NaHg₂ (Fd3̄m, cubic), cell parameters taken from NaAg₂
functional: LDA
density of states within about 0.2 eV of the Fermi energy: 0.294 states/eV per atom

AlB2-type yttrium diboride, ε_biax = -3.6% in the (0001) plane
functional: LDA (VWN)
density of states within about 0.2 eV of the Fermi energy: 0.395 states/eV per atom
Fermi velocity averaged over the Fermi surface: 5.612 10⁵ m/s

Ta (Im-3m)
functional: LDA
density of states within about 0.2 eV of the Fermi energy: 1.283 states/eV per atom
Fermi velocity averaged over the Fermi surface: 6.302 10⁵ m/s

hexagonal close-packed yttrium
functional: r2SCAN
density of states within about 0.2 eV of the Fermi energy: 1.868 states/eV per atom
Hill shear modulus: 24.80 GPa
VRH Young's modulus: 61.80 GPa
elastic constant C11: 77.33 GPa
elastic constant C12: 28.58 GPa
elastic constant C13: 19.54 GPa
measured: shear modulus 25.6 GPa (298 K), Young's modulus 63 GPa (polycrystal, 298 K), C11 77.9 GPa, C12 28.5 GPa (hcp, single crystal, 350 K), C13 21 GPa

ScPt₂Sn (Fm3̄m, cubic)
functional: LDA
density of states within about 0.2 eV of the Fermi energy: 0.510 states/eV per atom
Fermi velocity averaged over the Fermi surface: 6.348 10⁵ m/s
elastic constant C11: 166.6 GPa
elastic constant C12: 177.2 GPa
elastic constant C44: 59.94 GPa

TaTiC (P3m1)
functional: PBE
density of states within about 0.2 eV of the Fermi energy: 0.960 states/eV per atom
Fermi velocity averaged over the Fermi surface: 2.718 10⁵ m/s

gold, +3% (110) biaxial strain, out-of-plane dimension fixed
functional: PBE+SOC
density of states within about 0.2 eV of the Fermi energy: 0.305 states/eV per atom
Fermi velocity averaged over the Fermi surface: 12.74 10⁵ m/s

alpha-MoB2 (P6/mmm)
functional: PBE
density of states within about 0.2 eV of the Fermi energy: 0.500 states/eV per atom
Fermi velocity averaged over the Fermi surface: 6.372 10⁵ m/s

TiMo₂ (I4/mmm, tetragonal)
functional: PBEsol+SOC
density of states within about 0.2 eV of the Fermi energy: 0.768 states/eV per atom
Fermi velocity averaged over the Fermi surface: 4.959 10⁵ m/s

ordered Sn₀.₂₅Si₀.₇₅ (P4̄m2, tetragonal), cell parameters taken from GeSi₃
functional: LDA
remark: doubtful
density of states within about 0.2 eV of the Fermi energy: 0.021 states/eV per atom

Al₂Cu (P3̄m1, trigonal)
functional: LDA
density of states within about 0.2 eV of the Fermi energy: 0.264 states/eV per atom
Fermi velocity averaged over the Fermi surface: 9.530 10⁵ m/s
intraband plasma frequency ω_p (isotropic average): 7.746 eV
basal-plane Drude plasma energy ħω_p: 8.359 eV
unscreened plasma frequency along c: 6.345 eV
direction-averaged ρλ: 9.774 10⁻¹⁶ Ω m²

ZrAgCuAl (P4mm, tetragonal)
functional: LDA
density of states within about 0.2 eV of the Fermi energy: 0.633 states/eV per atom
Fermi velocity averaged over the Fermi surface: 4.397 10⁵ m/s

AgSn (P3̄m1, trigonal)
functional: PBEsol
density of states within about 0.2 eV of the Fermi energy: 0.435 states/eV per atom
intraband plasma frequency ω_p (isotropic average): 9.154 eV
basal-plane Drude plasma energy ħω_p: 9.280 eV
unscreened plasma frequency along c: 8.898 eV
direction-averaged ρλ: 7.714 10⁻¹⁶ Ω m²
in-plane ρ_0 × λ (⊥ c): 7.480 10⁻¹⁶ Ω m²

GaSbBP3 (P3m1), on the lattice of GaAlBP3
functional: LAK
density of states within about 0.2 eV of the Fermi energy: 0.428 states/eV per atom

Hf₂Au (I4/mmm, tetragonal)
functional: PBEsol
density of states within about 0.2 eV of the Fermi energy: 0.362 states/eV per atom
Fermi velocity averaged over the Fermi surface: 4.945 10⁵ m/s
intraband plasma frequency ω_p (isotropic average): 3.755 eV
basal-plane Drude plasma energy ħω_p: 3.856 eV
unscreened plasma frequency along c: 3.545 eV
direction-averaged ρλ: 19.64 10⁻¹⁶ Ω m²

L10 AuCu (P4/mmm, tetragonal), +1.5% (001) biaxial strain, out-of-plane dimension fixed
functional: PBEsol
density of states within about 0.2 eV of the Fermi energy: 0.315 states/eV per atom
Fermi velocity averaged over the Fermi surface: 11.00 10⁵ m/s
intraband plasma frequency ω_p (isotropic average): 8.438 eV
basal-plane Drude plasma energy ħω_p: 8.527 eV
unscreened plasma frequency along c: 8.257 eV
direction-averaged ρλ: 7.985 10⁻¹⁶ Ω m²